Simulation summary

- PdSb (P63/mmc), started as wurtzite: SCAN (remark: doubtful: it includes the strain energy of another functional's geometry) formation energy -0.22 eV/atom
- Li4NiZnSi2 (lithium nickel zinc silicide) (P-3m1): PBE formation energy -0.27 eV/atom
- Ga5NSb4 (P4/mmm): r²SCAN formation energy 0.40 eV/atom
- TaTiS4 (tantalum titanium sulfide) (P-6m2): revPBE (remark: doubtful: it includes the strain energy of another functional's geometry) formation energy -0.99 eV/atom
- GaSbSTe2 (R3m): PET-OMat-S+D3(BJ) (machine-learned potential) formation energy -0.20 eV/atom
- HfSi2O6 (C222): LDA (remark: doubtful: it includes the strain energy of another functional's geometry) formation energy -3.15 eV/atom
- Li6S2ClI (P4/mmm): WC (remark: doubtful: it includes the strain energy of another functional's geometry) formation energy -1.34 eV/atom
- Li2SbNbO6 (R3): PBE formation energy -2.14 eV/atom
- Cd-Al compound CdAl (Pm-3m): LDA formation energy 0.25 eV/atom
- Cd4Zn3Te7 (Imm2): PBE formation energy -0.45 eV/atom
- Ti2NbVSi4 (Pmmm): PBEsol formation energy -0.50 eV/atom
- 1T-tantalum ditelluride (P-3m1): r2SCAN+rVV10 (remark: doubtful: it includes the strain energy of another functional's geometry) formation energy -0.36 eV/atom